Q: What does rev-vdW-DF2 give for N₂O* → NO* + N* on Rh(111) precovered with 3.0 CH₂CHCH₂/nm² (slab area 1.01 × 10⁻¹⁴ cm² per cell)?
A: The N-N distance in the transition state (breaking bond) is 1.68 Å, the magnitude of the transition state's imaginary frequency (rigid slab) is 313 cm-1, the net Bader charge on the adsorbate in the transition state is -1.04 e and the zero-point correction to the forward barrier is -0.04 eV.

Task: estimate the rev-vdW-DF2 result for the reaction N2H4* → 2 NH2* on Mo(110) precovered with 1.8 CH2CHCHCH2 per nm² (1.12 nm² cell) (remark: the layer has a lower arrangement that the search missed).
Answer: N-N distance in the transition state (breaking bond) 1.75 Å, magnitude of the transition state's imaginary frequency (rigid slab) 564 cm-1, net Bader charge on the adsorbate in the transition state -0.19 e and zero-point correction to the forward barrier -0.08 eV